DFT results

La2Ir2Si2C (C2/m)
functional: DFT (r2SCAN)
n(Si 3p) per atom summed over filled states: 2.8
band center ε_3p − E_F of occupied Si states: -3.50 eV
n(C 2p) per atom summed over filled states: 3.1
band center ε_2p − E_F of occupied C states: -4.91 eV

Zr2Br3Cl3 (Pm)
functional: r2SCAN+rVV10
b-axis hole effective mass: 0.086 m_e
m*_h (8° off [101]): 37 m_e

NiRuSi (Pnma)
functional: DFT (r2SCAN)
shortest Ni–Si bond length: 2.26 Å
shortest Ru–Si bond length: 2.44 Å

CaAgCl4 (I41md)
functional: r2SCAN+rVV10
net spin moment: 0.2 μ_B/atom

CaCu2F6 (C2/m)
functional: DFT (r2SCAN)
elastic constant C46: 9.2 GPa

BaCoF4 (I4/mcm)
functional: r2SCAN+U
Co magnetic moment: 2.58 Bohr magnetons
F magnetic moment: 0.04 Bohr magnetons
experimental value: BaCoF4 (Cmc21): ordered moment = 3.4 μB (for Co, 4.7 K)

Na2InNpS4 (P2/m)
functional: DFT (r2SCAN)
calculated smallest direct band-gap energy E_g,dir: 0.06 eV
calculated band gap in the presence of spin-orbit coupling: 0.00 eV

ZrPd9In2 (P4/mmm)
functional: DFT (r2SCAN)
CIELAB lightness: 85
CIE 1976 a* coordinate: -7
b*: 4
C*_ab: 9

MgCdTeSe (R3m)
functional: r2SCAN+rVV10
shear modulus: 14.7 GPa
Young's modulus of elasticity: 39.8 GPa
Poisson ratio: 0.35
mass density: 4.69 g/cm³
bulk modulus −V(∂P/∂V): 44.6 GPa
universal anisotropy index (5G_V/G_R + K_V/K_R − 6): 1.1

Sc3Ga5 (Pnma)
functional: DFT (r2SCAN)
shear modulus: 37.4 GPa
Young's modulus of elasticity: 98.1 GPa
Poisson ratio: 0.31
mass density: 5.56 g/cm³
bulk modulus −V(∂P/∂V): 86.5 GPa
universal anisotropy index (5G_V/G_R + K_V/K_R − 6): 1.0

Nb12PtGa3 (Pmmm)
functional: DFT (r2SCAN)
volume per atom: 17 Å³ per atom

NaEuBO3 (C2/m)
functional: DFT (r2SCAN)
shortest B–O bond length: 1.38 Å
shortest Na–O bond length: 2.25 Å
shortest Eu–O bond length: 2.54 Å

RbPo (Pbam)
functional: r2SCAN+rVV10
avg. Bader charge (Rb): 0.75 e
avg. Bader charge (Po): -0.75 e

Cd4AsTe2I (I-42m)
functional: r2SCAN+rVV10
ratio of bulk to shear moduli (K/G): 3.33
longitudinal wave velocity: 3.14 km s⁻¹
S-wave velocity V_S: 1.45 km s⁻¹
mean acoustic wave velocity: 1.64 km s⁻¹
T_Debye: 151 K
minimal lattice thermal conductivity (k_min): 0.32 W/m·K

RbNaSiS3 (P-1)
functional: r2SCAN+rVV10
heat of formation: -1.2 eV per atom

Rb2KPbF8 (P2/m)
functional: DFT (r2SCAN)
n(Rb 4p) per atom summed over filled states: 6.0
occupied Rb 4p band centre relative to the VBM: -6.52 eV
n(K 3p) per atom summed over filled states: 6.0
occupied K 3p band centre relative to the VBM: -9.32 eV
n(Pb 6s) per atom summed over filled states: 0.8
occupied Pb 6s band centre relative to the VBM: -5.45 eV

BaNi5Sb2 (Immm)
functional: DFT (r2SCAN)
N(E_F): 0.88 per eV per atom

TiVMoMn (P4mm)
functional: DFT (r2SCAN)
Im ε_inter at ħω = 0.5 eV: 82
Im ε_inter at ħω = 0.75 eV: 51
Im ε_inter at ħω = 1 eV: 46
Im ε_inter at ħω = 1.25 eV: 39
Im ε_inter at ħω = 1.5 eV: 38
Im ε_inter at ħω = 2 eV: 26

Hf4C2As (Cmcm)
functional: DFT (r2SCAN)
DOS(E_F) (with SOC): 0.26 per eV per atom

Gd2Fe12P7 (Pm)
functional: DFT (r2SCAN)
n(Gd 5d) per atom summed over filled states: 2.6
band center ε_5d − E_F of occupied Gd states: -3.64 eV
n(Gd 4f) per atom summed over filled states: 7.1
band center ε_4f − E_F of occupied Gd states: -4.89 eV
n(Fe 3d) per atom summed over filled states: 6.8
band center ε_3d − E_F of occupied Fe states: -2.87 eV

Ag2PdF4 (P21/c)
functional: DFT (r2SCAN)
hole band mass in a direction inclined at 16° to [001]: 1.6 m_e
b-axis hole effective mass: 2.2 m_e
hole mass 16° off the bc-plane normal: 3.3 m_e

Ti4Pd3Cu2 (C2/m)
functional: DFT (r2SCAN)
n(Ti 3d) per atom summed over filled states: 2.9
band center ε_3d − E_F of occupied Ti states: -1.74 eV
n(Pd 4d) per atom summed over filled states: 9.2
band center ε_4d − E_F of occupied Pd states: -3.76 eV
n(Cu 3d) per atom summed over filled states: 9.7
band center ε_3d − E_F of occupied Cu states: -3.20 eV

TaV3Ru4 (R-3m)
functional: DFT (r2SCAN)
V_zz at the Ta nucleus: 0.85 ×10²¹ V/m²
EFG asymmetry (Ta): 0.00
absolute value of eQV_zz/h at the tantalum nucleus: 65.3 MHz
highest pure quadrupole resonance frequency of tantalum: 14.0 MHz

KAgCo2Cl6 (C2/c)
functional: r2SCAN+U+rVV10 shifted to the HSE06 gap
optical absorption edge at 1 μm⁻¹ (direct transitions only): 3.71 eV
calculated onset energy in excess of the band gap E_g: 0.07 eV
optical absorption edge at 10 μm⁻¹ (direct transitions only): 4.06 eV
direct contribution to the absorption coefficient at 589 nm: 0.00 per μm
maximum theoretical PV efficiency for a 0.5-micrometer-thick absorber (direct absorption only): 0.5 %